DFT results

When Hf2Ti2NbSn3 in No. 12 is calculated with LDA, the E_f is -0.43 eV/atom.